Calculated properties

According to r2SCAN meta-GGA, H interstitial in amorphous InGaZnO4 (realization no. 7 of the 168-atom cell) (remark: a learned potential made the glass; not checked against measurements) has a site-averaged energy over all O sites above the lowest-energy form found, q = +1 of 0.82 eV and a standard deviation of the energy distribution over all O sites, +1 charge state of 0.39 eV.
At the r2SCAN meta-GGA level, H interstitial in amorphous In-Ga-Zn-O (In:Ga:Zn = 3:2:1) (realization no. 7 of the 174-atom cell) (remark: a learned potential made the glass; not checked against measurements) shows a site-averaged energy over all O sites above the lowest-energy form found, q = +1 of 0.95 eV and a standard deviation of the energy distribution over all O sites, +1 charge state of 0.37 eV.
According to r2SCAN meta-GGA, H interstitial in amorphous Ga2O3 (realization no. 4 of the 180-atom cell) (remark: a learned potential made the glass; not checked against measurements) has a site-averaged energy over all O sites above the lowest-energy form found, q = +1 of 0.73 eV and a standard deviation of the energy distribution over all O sites, +1 charge state of 0.41 eV.
According to r2SCAN meta-GGA, O-site vacancy in 2:1 Ga:Zn amorphous oxide (cation atomic ratio) (realization no. 2 of the 168-atom cell) (remark: a learned potential made the glass; not checked against measurements) has an average energy across every O site after local relaxation only, relative to the most stable form found, +2 charge state of 1.98 eV and a standard deviation of the energy over all oxygen sites, charge +2, each only locally relaxed of 0.85 eV.
At the r2SCAN meta-GGA level, V_O in amorphous In-Ga-Zn-O (In:Ga:Zn = 1:2:1 at. ratio) (realization no. 7 of the 171-atom cell) (remark: a learned potential made the glass; not checked against measurements) shows an average energy across every O site after local relaxation only, relative to the most stable form found, +2 charge state of 1.79 eV and a standard deviation of the energy over all oxygen sites, charge +2, each only locally relaxed of 0.80 eV.
At the r2SCAN meta-GGA level, V_O in amorphous In-Ga-Zn-O (In:Ga:Zn = 10:1:1 at. ratio) (realization no. 3 of the 177-atom cell) (remark: a learned potential made the glass; not checked against measurements) shows an average energy across every O site after local relaxation only, relative to the most stable form found, +2 charge state of 1.53 eV and a standard deviation of the energy over all oxygen sites, charge +2, each only locally relaxed of 0.62 eV.
According to r2SCAN meta-GGA, H_i defect in amorphous In-Zn oxide, cation ratio In:Zn = 1:2 (realization no. 7 of the 156-atom cell) (remark: a learned potential made the glass; not checked against measurements) has a site-averaged energy over all O sites above the lowest-energy form found, q = +1 of 0.71 eV and a standard deviation of the energy distribution over all O sites, +1 charge state of 0.35 eV.
According to r2SCAN meta-GGA, O-site vacancy in 1:5 Ga:Zn amorphous oxide (cation atomic ratio) (realization no. 5 of the 150-atom cell) (remark: a learned potential made the glass; not checked against measurements) has an average energy across every O site after local relaxation only, relative to the most stable form found, +2 charge state of 1.44 eV and a standard deviation of the energy over all oxygen sites, charge +2, each only locally relaxed of 0.68 eV.